Computed values

When the S in-diffusion saddle point for the mixed Si–Ti termination of Ti5Si3(0001) (between the most stable adsorbed and absorbed (≤ 2.15 Å deep) states of S, at 2.1 atoms/nm²) is calculated with rev-vdW-DF2, the lower of the two S vibrational frequencies perpendicular to the path (host atoms fixed) is 291 cm^-1 and the vibrational wavenumber of S in the frozen host (upper of two modes normal to the path) is 518 cm^-1.